Calculated properties

r2SCAN on HSE06 geometries run on 4H-SiC (P63mc), B on Si's site next to Ga on Si's site, 4H polytype, charge -1, spin 1/2, on the hexagonal site of Si and the hexagonal site of Si, about C1 symmetry, nucleus: C with 1 B at 1.82 Å and 3 Si at 1.88 to 1.89 Å, 2.72 Å from the atom with the most spin (remark: in a test radical the isotropic part was over 25% off the all-electron value) finished: isotropic ¹³C hyperfine coupling a = 48.0 MHz, axial ¹³C hyperfine coupling b (A∥ = a + 2b) = 11.6 MHz
PBEsol on HSE06 geometries run on C (Fd-3m), Nb on a lattice site (NbC), charge -1, spin 1, about Td symmetry, nucleus: C with 4 C at 1.52 to 1.55 Å, 3.94 Å from the atom with the most spin, mean of 12 alike finished: isotropic ¹³C hyperfine coupling a = 0.72 MHz, axial ¹³C hyperfine coupling b (A∥ = a + 2b) = 0.44 MHz, net spin on the atom (in its Voronoi cell) = 0.005 electrons